Computed values

Formula & Space group & Method & Main component V$_{zz}$ of the EFG tensor at Pb [×10²¹ V/m²] & Quadrupole asymmetry parameter for lead & Main component V$_{zz}$ of the EFG tensor at Ga [×10²¹ V/m²] & Quadrupole asymmetry parameter for gallium & abs(C$_Q$) for Ga [MHz] & Maximum gallium nuclear quadrupole resonance (NQR) frequency [MHz] \\
\hline
orthorhombic PbGa$_2$Br$_4$ & Cmmm & r²SCAN+rVV10 & 2.84 & 0.61 & 0.45 & 0.24 & 1.85 & 0.932 \\